Computed values

When the reaction CH2CHCHCH2O* → CH2CHCHCH2* + O* on Rh(111) is calculated with harmonic transition-state theory on optB88-vdW//rev-vdW-DF2 (remark: the same calculation in rev-vdW-DF2 missed its lab check on barriers), the log10 of the forward rate coefficient in s⁻¹ at 200 °C is 6.8, the log10 of the forward rate coefficient in s⁻¹ at 300 °C is 8.0, the log10 of the forward rate coefficient in s⁻¹ at 400 °C is 8.9 and the log₁₀(k_−1/s⁻¹), reverse step, per site with θ = 1 for each reacting adsorbate, T = 300 °C is 2.3.
When splitting of molecularly adsorbed H₂ into 2 H adatoms on Hf/N-terminated HfN(100) is calculated with harmonic transition-state theory on r2SCAN+rVV10//rev-vdW-DF2 (remark: the same calculation in rev-vdW-DF2 missed its lab check on barriers; the program warned about an electronic state), the log10 of the forward rate coefficient in s⁻¹ at 200 °C is 7.9, the log10 of the forward rate coefficient in s⁻¹ at 300 °C is 8.6, the log10 of the forward rate coefficient in s⁻¹ at 400 °C is 9.0, the log₁₀(k_−1/s⁻¹), reverse step, per site with θ = 1 for each reacting adsorbate, T = 300 °C is 1.1 and the log10 γ at 300 °C, γ = reaction probability per gas-surface collision is -3.4.